Calculated properties

Calculations on a Zn_Ga center in orthorhombic AgGaS2 with a hydrogen-like model (on r2SCAN+rVV10's band mass) (remark: a hydrogen-like estimate) yield a defect's acceptor level, above the valence-band top of 0.12 eV and a defect's deepest level, from the nearer band edge of 0.12 eV.